Interstitial N in monoclinic ZrO2 (P21/c) (charge 0, spin 1/2, about C1 symmetry, nucleus: O with 1 N at 1.38 Å and 3 Zr at 2.18 to 2.35 Å, 1.38 Å from the atom with the most spin) was studied in PBEsol on HSE06 geometries (remark: this charge is never the stable one), where its isotropic hyperfine parameter a for ¹⁷O equals -9.43 MHz, its ¹⁷O axial hyperfine parameter b with A∥ = a + 2b equals -37.3 MHz, its ¹⁷O NQCC equals -8.67 MHz and its site spin magnetisation (Voronoi-cell integration) equals 0.211 electrons.

The reaction RuO4 → RuO3* + O* at a full inhibitor layer of acetic acid (bound by AcOH → C2H3O2* + ½ H2; 6.7 per nm²), less one molecule per cell, on bare Cu(111) surface (in-plane cell area 1.48 nm²) was studied in optB88-vdW//r2SCAN+rVV10 (remark: not checked against measurements; the inhibitors move aside, over an unknown barrier), where its ETS − E(separated reactants) equals -0.53 eV, its surface reaction barrier starting from the adsorbed state equals 1.22 eV, its ΔE‡ shift of the TS level by the inhibitor (inhibited − uninhibited, best site on each) equals 1.36 eV and its ΔE, separated reactants → adsorbed products equals -0.58 eV.

Within ωB97M-V//ωB97X-D3(BJ), the gas-phase dissociative electron attachment e⁻ + CBr → C + Br⁻ (remark: not checked against measurements) is found to have an Eth (thermochemical, 0 K) of 0.08 eV.

the polar Pca2₁ phase of ZrO₂ with 3.12 cat.% Zn and 3.12 cat.% Mo (unstressed, disorder represented by a single Zr₃₀ZnMoO₆₄ quasirandom cell) was studied in hybrid DFT (HSE06), where its orientationally averaged static dielectric constant, clamped cell equals 27.1, its static dielectric constant along the long a axis at fixed strain equals 21.7, its strain-clamped static dielectric constant εbb equals 29.0 and its static dielectric constant along the polar c axis at fixed strain equals 30.5.

An arsenic–oxygen defect pair (As_{Si}–Oᵢ) in 4H-carborundum (lowest-energy configuration for each charge state) was studied in hybrid DFT (HSE06) (remark: not checked against measurements), where its E(-/+) - E_VBM equals 2.17 eV, its d(ET − EV)/dp, +1/-1 level equals -1 meV/GPa and its pressure derivative of the (+1/-1) level depth below the conduction-band minimum equals 3 meV/GPa.

Within DFT (r2SCAN), an added Ti atom (bonded to 5 O at 1.79 to 2.16 Å; 3.3 Å into the monoclinic HfO2(010) from the electrode's outer plane) at Ti on Hf's site (3.3 Å into the monoclinic HfO2(010) from the electrode's outer plane) in a stack of m-phase HfO₂(010) film between TiN(001) contacts (remark: one small model of the interface; the stack has a lower, rebuilt form; includes a wider rearrangement of the stack) is found to have a q_Bader(Ti) in the ground state of 2.26 e and a number of electrons gained by the core-ionized atom in bands within ~1 eV of EF of 1.39.

Within r2SCAN+rVV10//rev-vdW-DF2, CH₃CHCH₂(ads) → CH₃CHCH(ads) + H(ads) on CoAl(110) with mixed Al/Co termination (remark: not checked against measurements; the slab's lower magnetic state isn't used) is found to have a ΔEr (each adsorbed species calculated separately) of -0.25 eV.

rutile TiO2 with 1 Zr for Ti in 8 formula units ((101) film clamped to the lattice of IrO2, space group P-1, the ideal rutile cell's axes) was studied in DFT (LDA) (remark: the same calculation in PBEsol on the r2SCAN+rVV10 structure missed its lab check; for one orientation of the dopants; its symmetry isn't settled), where its high-frequency dielectric constant along a equals 7.25, its ε∞ (E ∥ b) equals 6.96 and its ε∞ (E ∥ c) equals 8.23.

Within rev-vdW-DF2, the reaction H2* + O* → OH* + H* on Mo/Si-terminated tetragonal MoSi2(110) is found to have a length of the breaking H-H bond at the TS of 1.03 Å, a forming H-O bond distance at the TS of 1.33 Å, an abs(ν_imag) at the TS, rigid slab of 1311 cm-1, a net adsorbate charge at the transition state from Bader analysis of -1.34 e and a ZPE difference between transition state and initial state of -0.05 eV.

Within r2SCAN on r2SCAN+rVV10 geometries, a surface Ru atom (bonded to H and 9 Ru; level with the adsorbate-free surface's top heavy atom; one of 6 alike) beside reacted SiH3(NiPr2) (split into C6H14NSi (on Ru) and 3 × H (on Ru)) on bare Ru(0001) (coverage 0.99 per nm²) (remark: other products may be lower) is found to have a ground-state q_Bader(Ru) of 0.00 e and a q_Bader(Ru) with the core hole (hole charge included) of -0.28 e.

Within r2SCAN with HSE06 band edges + a polaron self-interaction correction, a gadolinium-for-silicon substitution (Gd_{Si}) in quartz (silicon dioxide) (P3₂21) (remark: a charge may not be stable; the host's gap may be too narrow; the carriers probably lie mostly on the host's atoms; this method missed its lab check; 4f levels left out) is found to have an E(-/0) - E_VBM of 2.60 eV and an E_CBM - E(-/0) of 5.20 eV.

the gas-phase dissociation AlH(iBu) → AlH + iBu was studied in CCSD(T)//ωB97X-D3(BJ) (remark: not checked against measurements), where its bond dissociation energy (BDE) at 0 K equals 1.76 eV.